Simulation summary

Calculations on La2CoRh4P3 (P-4m2, #115) with DFT (r2SCAN) yield a magnitude of CQ(Co) of 43.2 MHz and a Co NQR frequency ν_NQR (highest line) of 9.26 MHz.